Simulation summary

1. B–O scission in [BF3-OH]⁻(aq) by HF(aq), with 3 extra water molecules treated explicitly, 1 mol L⁻¹ etchant, direct pathway involving no adduct: PBE0-D3(BJ)/SMD//B3LYP-D4 (remark: this method missed its lab check) Δ‡G at 25 °C (greatest increase from the reactants or any preceding local minimum) 117.2 kJ mol⁻¹, log10 of the Eyring rate constant per bond (s⁻¹) at 25 °C and 1 M etchant -7.7
2. cleavage of the Si–Si bond in the Si cluster model Si(OH)3-SiH3 by aqueous HF2⁻, no further explicit waters, etchant at 1 mol/L, associative path: LC-ωPBE-D3(BJ)/SMD//B3LYP-D4 (remark: this method missed its lab check; B3LYP-D4 and ωB97M-V disagree, so the saddle may be misplaced; with so few waters the separated reactants lie too high, so the etchant seems too reactive) Δ‡G at 25 °C (greatest increase from the reactants or any preceding local minimum) 63.3 kJ mol⁻¹, log10 of the Eyring rate constant per bond (s⁻¹) at 25 °C and 1 M etchant 1.7
3. oxidation reaction between aqueous ethaneperoxoic acid and the silicon-germanium bond of Si(OSiH3)2(GeH3)-GeH3 (cluster representation of SiGe with its native oxide on top), 3 extra explicit H2O, [etchant] = 1 M, multistep oxidation pathway: ωB97M-V/C-PCM//B3LYP-D4 (remark: this method missed its lab check; ωB97M-V's barriers for Ge and SiGe are far above those from measured etch rates) Δ‡G at 25 °C (greatest increase from the reactants or any preceding local minimum) 95.6 kJ mol⁻¹, log10 of the Eyring rate constant per bond (s⁻¹) at 25 °C and 1 M etchant -4.0
4. cleavage of the Si–H bond in SiH(SiH3)2-H (Si cluster model) by aqueous HF2⁻, no further explicit waters, etchant at 1 mol/L, associative path: LC-ωPBE-D3(BJ)/SMD//B3LYP-D4 (remark: this method missed its lab check; with so few waters the separated reactants lie too high, so the etchant seems too reactive) Δ‡G at 25 °C (greatest increase from the reactants or any preceding local minimum) 91.0 kJ mol⁻¹, log10 of the Eyring rate constant per bond (s⁻¹) at 25 °C and 1 M etchant -3.1
5. SiH(SiH3)2-Cl + HF2⁻ (Si-Cl cleavage in water, cluster model of halogen-etched Si), 3 added explicit waters, c(etchant) = 1 mol/L, along the associative path: ωB97M-V/C-PCM//B3LYP-D4 (remark: this method missed its lab check; rough, as its top isn't a saddle) Δ‡G at 25 °C (greatest increase from the reactants or any preceding local minimum) 32.7 kJ mol⁻¹, log10 of the Eyring rate constant per bond (s⁻¹) at 25 °C and 1 M etchant 7.1
6. the aqueous cleavage of the Si-O bond of Si(CH3)2F-OSiH3 (a cluster model of a low-k organosilicate) by HF, 3 further explicit waters, etchant at 1 mol/L, associative path: ωB97M-V/SMD//B3LYP-D4 (remark: this method missed its lab check) Δ‡G at 25 °C (greatest increase from the reactants or any preceding local minimum) 68.8 kJ mol⁻¹, log10 of the Eyring rate constant per bond (s⁻¹) at 25 °C and 1 M etchant 0.7, log k_2 (Eyring, per bond, k_2 in M⁻¹ s⁻¹, 25 °C, infinite dilution) 0.7
7. cleavage of the Si–Si bond in the Si cluster model Si(SiH3)(OH)F-SiH3 by aqueous F⁻, 3 added explicit waters, c(etchant) = 1 mol/L, along the associative path: DLPNO-CCSD(T)/CBS//B3LYP-D4 plus ωB97M-V/SMD solvation (remark: this method missed its lab check) Δ‡G at 25 °C (greatest increase from the reactants or any preceding local minimum) 52.2 kJ mol⁻¹, log10 of the Eyring rate constant per bond (s⁻¹) at 25 °C and 1 M etchant 3.6
8. the aqueous cleavage of the Si-O bond of Si(OH)3-OGe(OH)3 (a cluster model of SiGe's oxide) by HF with H3O⁺, 3 further explicit waters, etchant at 1 mol/L, its parts already together, an alternative to the lowest path found, associative path: LC-ωPBE-D3(BJ)/SMD//B3LYP-D4 (remark: this method missed its lab check) Δ‡G at 25 °C (greatest increase from the reactants or any preceding local minimum) 65.7 kJ mol⁻¹
9. aqueous cleavage of the Ge-H bond of GeH(GeH3)2-H (a cluster model of germanium) by OH⁻ with N(CH3)4⁺, 3 extra explicit H2O, preassociated etchant at 1 mol/L, alternative to the lowest path found, direct route, no adduct: ωB97M-V/C-PCM//B3LYP-D4 (remark: this method missed its lab check; ωB97M-V's barriers for Ge and SiGe are far above those from measured etch rates) Δ‡G at 25 °C (greatest increase from the reactants or any preceding local minimum) 128.4 kJ mol⁻¹
10. the aqueous oxidation of the Si-H bond of Si(SiH3)(CH3)(OH)-H (a cluster model of silicon with carbon) by HO2⁻, 3 further explicit waters, etchant at 1 mol/L, multistep oxidation: ωB97M-V/C-PCM//B3LYP-D4 (remark: this method missed its lab check) Δ‡G at 25 °C (greatest increase from the reactants or any preceding local minimum) 60.9 kJ mol⁻¹, log10 of the Eyring rate constant per bond (s⁻¹) at 25 °C and 1 M etchant 2.1
11. the aqueous cleavage of the Ge-Te bond of GeH2(OH)-TeGeH3 (a cluster model of GeTe) by acid hydrolysis with H3O⁺, 3 further explicit waters, etchant at 1 mol/L, direct path with no adduct: r2SCAN-D4/SMD//B3LYP-D4 (remark: this method missed its lab check; probably too high, as the hydronium must stay beside the bond) Δ‡G at 25 °C (greatest increase from the reactants or any preceding local minimum) 98.2 kJ mol⁻¹, log10 of the Eyring rate constant per bond (s⁻¹) at 25 °C and 1 M etchant -4.4
12. aqueous Si–Si hydrolysis of the silicon model cluster Si(SiH3)3–SiH3, direct pathway with no adduct intermediate, in pure water, 3 extra water molecules treated explicitly: LC-ωPBE-D3(BJ)/SMD//B3LYP-D4 (remark: this method missed its lab check) Δ‡G at 25 °C (greatest increase from the reactants or any preceding local minimum) 167.7 kJ mol⁻¹, log10 of the reaction rate per bond in 1/s from the Eyring equation for pure water at 25 °C -16.6
13. NbO(OH)2-NHNbO(OH)2 + H3PO4 reaction in water (Nb–N cleavage, cluster model of an oxidized Nb nitride surface), 1 M etchant, 3 extra explicit solvent waters, competing path to the lowest found, bond from metal to incoming group forms first: r2SCAN-D4/SMD//B3LYP-D4 (remark: this method missed its lab check; the metal has fewer neighbors than in many solids, so may react far more easily than its film; the metal may hold too few waters; ωB97M-V's barriers on metals are below measured ones; forms with a further bridge, which can be much lower, were left out) Δ‡G at 25 °C (greatest increase from the reactants or any preceding local minimum) 36.6 kJ mol⁻¹
14. Si nitride Si-N bond cleavage by HF2⁻ (Si(NHSiH3)3-NH2 cluster, aqueous phase), 3 added explicit waters, c(etchant) = 1 mol/L, along the associative path: DLPNO-CCSD(T)/CBS//B3LYP-D4 plus ωB97M-V/SMD solvation (remark: this method missed its lab check; ωB97M-V's Si-N barriers are far below those from measured etch rates) Δ‡G at 25 °C (greatest increase from the reactants or any preceding local minimum) 43.4 kJ mol⁻¹, log10 of the Eyring rate constant per bond (s⁻¹) at 25 °C and 1 M etchant 5.2
15. the aqueous oxidation of the In-Sb bond of In(OH)2(H2O)-SbH2 (a cluster model of InSb) by H2O2, 3 further explicit waters, etchant at 1 mol/L, an alternative to the lowest path found, multistep oxidation: ωB97M-V/SMD//B3LYP-D4 (remark: this method missed its lab check; probably too high, as this functional overestimates saddles with a long O-O bond; the metal has fewer neighbors than in many solids, so may react far more easily than its film; the metal may hold too few waters; ωB97M-V's barriers on metals are below measured ones) Δ‡G at 25 °C (greatest increase from the reactants or any preceding local minimum) 123.2 kJ mol⁻¹
16. Si-Si oxidation in the SiF3-Si(SiH3)3 silicon cluster model by H2O2(aq), 3 extra explicit H2O, [etchant] = 1 M, multistep oxidation pathway: LC-ωPBE-D3(BJ)/SMD//B3LYP-D4 (remark: this method missed its lab check) Δ‡G at 25 °C (greatest increase from the reactants or any preceding local minimum) 74.5 kJ mol⁻¹, log10 of the Eyring rate constant per bond (s⁻¹) at 25 °C and 1 M etchant -0.3
17. wet-etch step in which HF in water breaks the Ga-P bond of the GaP cluster model GaCl2(H2O)-PH2, 1 M etchant, 3 extra explicit solvent waters, competing path to the lowest found, bond from metal to incoming group forms first: ωB97M-V/SMD//B3LYP-D4 (remark: this method missed its lab check; the metal has fewer neighbors than in many solids, so may react far more easily than its film; the metal may hold too few waters; ωB97M-V's barriers on metals are below measured ones) Δ‡G at 25 °C (greatest increase from the reactants or any preceding local minimum) 52.0 kJ mol⁻¹
18. wet-etch step in which HF in water breaks the Sn-O bond of the SnO2 cluster model Sn(OH)2F-OSn(OH)3, 3 extra explicit H2O, [etchant] = 1 M, incoming ligand coordinates to the metal first: PBE0-D3(BJ)/SMD//B3LYP-D4 (remark: this method missed its lab check; rough, as its top isn't a saddle; the metal has fewer neighbors than in many solids, so may react far more easily than its film; the metal may hold too few waters; ωB97M-V's barriers on metals are below measured ones; forms with a further bridge, which can be much lower, were left out) Δ‡G at 25 °C (greatest increase from the reactants or any preceding local minimum) 51.6 kJ mol⁻¹, log10 of the Eyring rate constant per bond (s⁻¹) at 25 °C and 1 M etchant 3.8
19. Si-Si dimer bond cleavage step of silicon etching by aqueous HF2⁻ (modeled at SiH-Si in a cage of nine Si atoms cut from Si(100) and capped with H), 3 added explicit waters, c(etchant) = 1 mol/L, along the associative path: PBE0-D3(BJ)/SMD//B3LYP-D4 (remark: this method missed its lab check) Δ‡G at 25 °C (greatest increase from the reactants or any preceding local minimum) 83.6 kJ mol⁻¹, log10 of the Eyring rate constant per bond (s⁻¹) at 25 °C and 1 M etchant -1.9
20. water-induced Ge–Si bond scission in aqueous Ge(SiH3)2(OH)-SiH3 (a molecular model of SiGe), direct pathway with no adduct intermediate, in pure water, 3 extra water molecules treated explicitly: ωB97M-V/SMD//B3LYP-D4 (remark: this method missed its lab check; ωB97M-V's barriers for Ge and SiGe are far above those from measured etch rates) Δ‡G at 25 °C (greatest increase from the reactants or any preceding local minimum) 164.1 kJ mol⁻¹, log10 of the reaction rate per bond in 1/s from the Eyring equation for pure water at 25 °C -15.9
21. the aqueous cleavage of the Si-O bond of Si(CH=CH2)(OH)2-OSiH3 (a cluster model of a low-k film or a silane's monolayer) by F⁻, 3 further explicit waters, etchant at 1 mol/L, associative path: ωB97M-V/C-PCM//B3LYP-D4 (remark: this method missed its lab check) Δ‡G at 25 °C (greatest increase from the reactants or any preceding local minimum) 56.4 kJ mol⁻¹, log10 of the Eyring rate constant per bond (s⁻¹) at 25 °C and 1 M etchant 2.9
22. the aqueous cleavage of the Si-C bond of Si(OH)3-CH2SiH3 (a cluster model of SiC or SiCO) by HF, no further explicit waters, etchant at 1 mol/L, associative path: PBE0-D3(BJ)/SMD//B3LYP-D4 (remark: this method missed its lab check) Δ‡G at 25 °C (greatest increase from the reactants or any preceding local minimum) 151.3 kJ mol⁻¹, log10 of the Eyring rate constant per bond (s⁻¹) at 25 °C and 1 M etchant -13.7
23. attack of aqueous HF2⁻ on the SiGe cluster model SiH2(OH)-Si(SiH3)2GeH3 with cleavage of the Si–Si bond, 3 added explicit waters, c(etchant) = 1 mol/L, along the associative path: ωB97M-V/C-PCM//B3LYP-D4 (remark: this method missed its lab check; rough, as its top isn't a saddle) Δ‡G at 25 °C (greatest increase from the reactants or any preceding local minimum) 91.0 kJ mol⁻¹, log10 of the Eyring rate constant per bond (s⁻¹) at 25 °C and 1 M etchant -3.2
24. wet-etch step in which aqueous OH⁻ breaks the In-As bond of the InAs cluster model In(OH)2(H2O)-AsH2, 3 further explicit waters, etchant at 1 mol/L, an alternative to the lowest path found, hydrolysis: r2SCAN-D4/SMD//B3LYP-D4 (remark: this method missed its lab check; the metal has fewer neighbors than in many solids, so may react far more easily than its film; the metal may hold too few waters; ωB97M-V's barriers on metals are below measured ones) Δ‡G at 25 °C (greatest increase from the reactants or any preceding local minimum) 103.2 kJ mol⁻¹